DFT results

r²SCAN+U gives Li2MnTiO4 (space group I-4m2) a Mn 3d electron count per atom (filled states) of 5.2, an occupied Mn 3d band center relative to the valence band maximum of -2.74 eV, a Ti 3d electron count per atom (filled states) of 1.9, an occupied Ti 3d band center relative to the valence band maximum of -5.23 eV, an O 2p electron count per atom (filled states) of 5.1 and an occupied O 2p band center relative to the valence band maximum of -4.32 eV.
r²SCAN+rVV10 gives Y6Ge2Te3S (space group C2/m) an Y-4d N(E_F) per eV per Y atom of 0.53, a Ge-4s N(E_F) per eV per Ge atom of 0.003, a Ge-4p N(E_F) per eV per Ge atom of 0.10, a Te-5s N(E_F) per eV per Te atom of 0.003, a Te-5p N(E_F) per eV per Te atom of 0.075 and a S-3p N(E_F) per eV per S atom of 0.039.
DFT (r2SCAN) predicts that LuBiO4 (space group P2/c) has a stiffness coefficient c46 of -3.8 GPa.
DFT (r2SCAN) gives the Mössbauer signal from 99Ru nuclei in La2Ru2GaSn (space group Cm) a mean IS (vs. metallic Ru) of -0.35 mm/s.